Simulation summary

initially bare monoclinic HfO2(-111), after adsorbing 1.5 HF per nm² (1.31 nm² cell) was studied in r2SCAN+rVV10 (remark: from a provisional projection), where its ⟨ICOHP⟩ of F–Hf bonds, added F bound to 1 Hf equals -5.64 eV and its ICOBI-derived mean bond order of F–Hf bonds formed by added F having 1 Hf in the first coordination shell equals 0.62.